Calculated properties

## Y6ZnBi2 (space group P-62m)
r2SCAN+rVV10 results
electric field gradient V_zz at Zn: -2.92 ×10²¹ V/m²
asymmetry parameter η of the Zn EFG tensor: 0.00
magnitude of e²qQ/h at the Zn site: 8.62 MHz
max. NQR freq. (Zn): 2.59 MHz
electric field gradient V_zz at Bi: -1.14 ×10²¹ V/m²
asymmetry parameter η of the Bi EFG tensor: 0.00

## Y₂AtBr₂ (space group C2/m, #12)
r2SCAN+rVV10 results
electric field gradient V_zz at At: 33.4 ×10²¹ V/m²
asymmetry parameter η of the At EFG tensor: 0.01

## CrBr2 (space group C2/m)
r2SCAN+U+rVV10 results
electric field gradient V_zz at Cr: -5.28 ×10²¹ V/m²
asymmetry parameter η of the Cr EFG tensor: 0.06
magnitude of e²qQ/h at the Cr site: 19.2 MHz
max. NQR freq. (Cr): 9.59 MHz
electric field gradient V_zz at Br: -12.1 ×10²¹ V/m²
asymmetry parameter η of the Br EFG tensor: 0.31

## Y₃As₂Se (space group P-3m1, #164)
DFT (r2SCAN) results
electric field gradient V_zz at As: 1.18 ×10²¹ V/m²
asymmetry parameter η of the As EFG tensor: 0.00
magnitude of e²qQ/h at the As site: 8.89 MHz
max. NQR freq. (As): 4.45 MHz
electric field gradient V_zz at Se: -1.44 ×10²¹ V/m²
asymmetry parameter η of the Se EFG tensor: 0.00

## RhCoSr₂O₆ (space group C2/m, #12)
r2SCAN+U results
electric field gradient V_zz at Sr: -2.66 ×10²¹ V/m²
asymmetry parameter η of the Sr EFG tensor: 0.35
magnitude of e²qQ/h at the Sr site: 19.6 MHz
max. NQR freq. (Sr): 3.24 MHz
electric field gradient V_zz at Co: 12.1 ×10²¹ V/m²
asymmetry parameter η of the Co EFG tensor: 0.12

## GaY₄CTe (space group Cmcm, #63)
DFT (r2SCAN) results
electric field gradient V_zz at Te: -9.33 ×10²¹ V/m²
asymmetry parameter η of the Te EFG tensor: 0.43

## Al₂Pd₈Hf (space group Immm, #71)
DFT (r2SCAN) results
electric field gradient V_zz at Hf: 3.85 ×10²¹ V/m²
asymmetry parameter η of the Hf EFG tensor: 0.58
magnitude of e²qQ/h at the Hf site: 314 MHz
max. NQR freq. (Hf): 64.9 MHz
electric field gradient V_zz at Al: 1.07 ×10²¹ V/m²
asymmetry parameter η of the Al EFG tensor: 0.70

## Sn₅Ga₂La₄ (space group P2/m, #10)
DFT (r2SCAN) results
electric field gradient V_zz at Ga: -3.99 ×10²¹ V/m²
asymmetry parameter η of the Ga EFG tensor: 0.98
magnitude of e²qQ/h at the Ga site: 16.5 MHz
max. NQR freq. (Ga): 9.49 MHz

## Zr₃CSe₃ (space group P2₁/m, #11)
DFT (r2SCAN) results
electric field gradient V_zz at C: -0.27 ×10²¹ V/m²
asymmetry parameter η of the C EFG tensor: 0.35

## hafnium silicon selenide (HfSiSe) (space group P4/nmm, #129)
DFT (r2SCAN) results
electric field gradient V_zz at Hf: 9.53 ×10²¹ V/m²
asymmetry parameter η of the Hf EFG tensor: 0.00
magnitude of e²qQ/h at the Hf site: 777 MHz
max. NQR freq. (Hf): 166 MHz
electric field gradient V_zz at Si: -5.18 ×10²¹ V/m²
asymmetry parameter η of the Si EFG tensor: 0.00

## Ta₄Cu₃AgO₁₂ (space group Im-3, #204)
DFT (r2SCAN) results
electric field gradient V_zz at Ag: 0.00 ×10²¹ V/m²
electric field gradient V_zz at Cu: 9.82 ×10²¹ V/m²
asymmetry parameter η of the Cu EFG tensor: 0.20
magnitude of e²qQ/h at the Cu site: 52.2 MHz
max. NQR freq. (Cu): 26.3 MHz
electric field gradient V_zz at Ta: 2.97 ×10²¹ V/m²

## Mg2WMoN4 (space group P-6m2)
DFT (r2SCAN) results
electric field gradient V_zz at Mo: -4.47 ×10²¹ V/m²
asymmetry parameter η of the Mo EFG tensor: 0.00
magnitude of e²qQ/h at the Mo site: 2.38 MHz
max. NQR freq. (Mo): 0.713 MHz

## Al₂Y₄O (space group I4/mmm, #139)
DFT (r2SCAN) results
electric field gradient V_zz at Al: -0.61 ×10²¹ V/m²
asymmetry parameter η of the Al EFG tensor: 0.00
magnitude of e²qQ/h at the Al site: 2.17 MHz
max. NQR freq. (Al): 0.650 MHz
electric field gradient V_zz at O: 4.47 ×10²¹ V/m²
asymmetry parameter η of the O EFG tensor: 0.00

## SnON (space group C2/m, #12)
r2SCAN+rVV10 results
electric field gradient V_zz at N: -11.3 ×10²¹ V/m²
asymmetry parameter η of the N EFG tensor: 0.01
magnitude of e²qQ/h at the N site: 5.58 MHz
max. NQR freq. (N): 4.20 MHz

## Mo₄Nb₃Ta (space group Pmmm, #47)
DFT (r2SCAN) results
electric field gradient V_zz at Ta: -1.74 ×10²¹ V/m²
asymmetry parameter η of the Ta EFG tensor: 0.23
magnitude of e²qQ/h at the Ta site: 133 MHz
max. NQR freq. (Ta): 28.4 MHz

## InZnLaSe₃ (space group Cmcm, #63)
r2SCAN+rVV10 results
electric field gradient V_zz at La: 5.05 ×10²¹ V/m²
asymmetry parameter η of the La EFG tensor: 0.05
magnitude of e²qQ/h at the La site: 25.2 MHz
max. NQR freq. (La): 5.39 MHz
electric field gradient V_zz at Zn: -3.43 ×10²¹ V/m²
asymmetry parameter η of the Zn EFG tensor: 0.14

## Zn₃Ca₂Ge (space group Fmmm, #69)
DFT (r2SCAN) results
electric field gradient V_zz at Ge: 3.80 ×10²¹ V/m²
asymmetry parameter η of the Ge EFG tensor: 0.08
magnitude of e²qQ/h at the Ge site: 18.0 MHz
max. NQR freq. (Ge): 3.00 MHz

## GaNiCo₂Sc₄ (space group R-3m, #166)
DFT (r2SCAN) results
electric field gradient V_zz at Co: -0.21 ×10²¹ V/m²
asymmetry parameter η of the Co EFG tensor: 0.00
magnitude of e²qQ/h at the Co site: 2.15 MHz
max. NQR freq. (Co): 0.462 MHz
electric field gradient V_zz at Ni: 0.62 ×10²¹ V/m²
asymmetry parameter η of the Ni EFG tensor: 0.00

## CuNiLa₃ (space group C2/m, #12)
DFT (r2SCAN) results
electric field gradient V_zz at Ni: 6.59 ×10²¹ V/m²
asymmetry parameter η of the Ni EFG tensor: 0.21
magnitude of e²qQ/h at the Ni site: 25.8 MHz
max. NQR freq. (Ni): 13.0 MHz
electric field gradient V_zz at Cu: 5.33 ×10²¹ V/m²
asymmetry parameter η of the Cu EFG tensor: 0.00

## Al₂RhLa₈ (space group Immm, #71)
DFT (r2SCAN) results
electric field gradient V_zz at Rh: -13.0 ×10²¹ V/m²
asymmetry parameter η of the Rh EFG tensor: 0.11
electric field gradient V_zz at Al: -0.61 ×10²¹ V/m²
asymmetry parameter η of the Al EFG tensor: 0.19
magnitude of e²qQ/h at the Al site: 2.15 MHz
max. NQR freq. (Al): 0.642 MHz

## Cr₃AlFeMgO₈ (space group P1, #1)
r2SCAN+U results
electric field gradient V_zz at Mg: 0.33 ×10²¹ V/m²
asymmetry parameter η of the Mg EFG tensor: 0.70
magnitude of e²qQ/h at the Mg site: 1.61 MHz
max. NQR freq. (Mg): 0.448 MHz
electric field gradient V_zz at Fe: 19.6 ×10²¹ V/m²
asymmetry parameter η of the Fe EFG tensor: 0.09

## CuPdBaSb₂ (space group P4/nmm, #129)
DFT (r2SCAN) results
electric field gradient V_zz at Ba: 3.72 ×10²¹ V/m²
asymmetry parameter η of the Ba EFG tensor: 0.00
magnitude of e²qQ/h at the Ba site: 21.2 MHz
max. NQR freq. (Ba): 10.6 MHz
electric field gradient V_zz at Pd: -3.69 ×10²¹ V/m²
asymmetry parameter η of the Pd EFG tensor: 0.00

## C₁₄H₁₀ClN₃O₄ (space group P-1, #2)
r2SCAN+rVV10 results
electric field gradient V_zz at Cl: 34.9 ×10²¹ V/m²
asymmetry parameter η of the Cl EFG tensor: 0.11
magnitude of e²qQ/h at the Cl site: 68.9 MHz
max. NQR freq. (Cl): 34.5 MHz

## PbCdK₂ (space group Cmcm, #63)
DFT (r2SCAN) results
electric field gradient V_zz at Pb: -14.8 ×10²¹ V/m²
asymmetry parameter η of the Pb EFG tensor: 1

## Ti₄Zr₂N₃S₃ (space group C2/c, #15)
DFT (r2SCAN) results
electric field gradient V_zz at Zr: -1.30 ×10²¹ V/m²
asymmetry parameter η of the Zr EFG tensor: 0.95
magnitude of e²qQ/h at the Zr site: 5.55 MHz
max. NQR freq. (Zr): 1.48 MHz

## Cr₂CuSrO₈ (space group P-1, #2)
r2SCAN+U results
electric field gradient V_zz at Sr: -2.55 ×10²¹ V/m²
asymmetry parameter η of the Sr EFG tensor: 0.41
magnitude of e²qQ/h at the Sr site: 18.8 MHz
max. NQR freq. (Sr): 3.09 MHz
electric field gradient V_zz at Cu: -20.0 ×10²¹ V/m²
asymmetry parameter η of the Cu EFG tensor: 0.06

## GaRh₄La₂Sb₃ (space group P-4m2, #115)
DFT (r2SCAN) results
electric field gradient V_zz at La: 2.73 ×10²¹ V/m²
asymmetry parameter η of the La EFG tensor: 0.76
magnitude of e²qQ/h at the La site: 13.6 MHz
max. NQR freq. (La): 2.74 MHz
electric field gradient V_zz at Ga: -4.42 ×10²¹ V/m²
asymmetry parameter η of the Ga EFG tensor: 0.00

## Ba₂GeTe₂S₂ (space group P2₁/m, #11)
r2SCAN+rVV10 results
electric field gradient V_zz at Ge: 1.69 ×10²¹ V/m²
asymmetry parameter η of the Ge EFG tensor: 0.10
magnitude of e²qQ/h at the Ge site: 8.02 MHz
max. NQR freq. (Ge): 1.34 MHz
electric field gradient V_zz at S: 13.2 ×10²¹ V/m²
asymmetry parameter η of the S EFG tensor: 0.05

## SnZn₂Pd₄Hf (space group P4/mmm, #123)
DFT (r2SCAN) results
electric field gradient V_zz at Hf: 2.19 ×10²¹ V/m²
asymmetry parameter η of the Hf EFG tensor: 0.00
magnitude of e²qQ/h at the Hf site: 179 MHz
max. NQR freq. (Hf): 38.3 MHz
electric field gradient V_zz at Pd: 5.24 ×10²¹ V/m²
asymmetry parameter η of the Pd EFG tensor: 0.00

## HgCu₂SiSeS₃ (space group Cm, #8)
DFT (r2SCAN) results
electric field gradient V_zz at Se: 20.0 ×10²¹ V/m²
asymmetry parameter η of the Se EFG tensor: 0.94

## NpInCsF₆ (space group P312, #149)
r2SCAN+U results
electric field gradient V_zz at Cs: 3.03 ×10²¹ V/m²
asymmetry parameter η of the Cs EFG tensor: 0.00
magnitude of e²qQ/h at the Cs site: 0.251 MHz
max. NQR freq. (Cs): 0.054 MHz
electric field gradient V_zz at In: 2.76 ×10²¹ V/m²
asymmetry parameter η of the In EFG tensor: 0.00

## CaCd3F8 (space group Pm-3m)
DFT (r2SCAN) results
electric field gradient V_zz at Ca: 0.00 ×10²¹ V/m²
electric field gradient V_zz at Cd: -0.24 ×10²¹ V/m²
asymmetry parameter η of the Cd EFG tensor: 0.00
electric field gradient V_zz at F: -2.20 ×10²¹ V/m²
asymmetry parameter η of the F EFG tensor: 0.00